tetragonal GeO2, Ir_Ge center; DFT (r2SCAN); nearest-neighbour Ir–O distance, charge state -1 2.00 Å; magnitude of the Ir displacement from its lattice site for defect charge -1 0.00 Å
rhombohedral BaTiO3, Ir_Ba center; DFT (r2SCAN) (remark: this charge state isn't settled); nearest-neighbour Ir–O distance, charge state +7 1.86 Å; magnitude of the Ir displacement from its lattice site for defect charge +7 0.81 Å
cubic perovskite SrTiO3, Ir_Sr center; hybrid DFT (HSE06); nearest-neighbour Ir–O distance, charge state +2 1.92 Å; magnitude of the Ir displacement from its lattice site for defect charge +2 1.06 Å; nearest-neighbour Ir–O distance, charge state +1 1.93 Å; magnitude of the Ir displacement from its lattice site for defect charge +1 1.06 Å; nearest-neighbour Ir–O distance, charge state -1 2.06 Å; magnitude of the Ir displacement from its lattice site for defect charge -1 1.64 Å
YAG (Y3Al5O12), Ir_Y center; DD-RSH-CAM; nearest-neighbour Ir–O distance, charge state +1 1.99 Å; magnitude of the Ir displacement from its lattice site for defect charge +1 0.53 Å; nearest-neighbour Ir–O distance, charge state 0 2.12 Å; magnitude of the Ir displacement from its lattice site for defect charge 0 0.08 Å; nearest-neighbour Ir–O distance, charge state -1 2.03 Å; magnitude of the Ir displacement from its lattice site for defect charge -1 0.97 Å